DFT results

Cd3Zn3S5Te in P3m1, trigonal / r2SCAN / cell length a 4.036 Å / cell length c 20.22 Å / D_calc 4.781 g/cm³ / average nearest-neighbour interatomic distance 2.434 Å
Sn5SSe4 in C2/m, monoclinic / LDA / ΔHf -0.40 eV atom⁻¹